At the r²SCAN+rVV10 level, tetrakis(tert-butoxo)hafnium adsorbed on a full inhibitor layer of acetic acid (bound by AcOH + OH* → C2H3O2* + H2O; 3.4 per nm²) on amorphous SiO2 with 4.1 OH per nm² (1.45 nm² cell) (remark: not checked against measurements; one patch of a glass that a learned potential made; the slab has a lower form) shows a molecular adsorption energy (negative if bound) of -1.23 eV.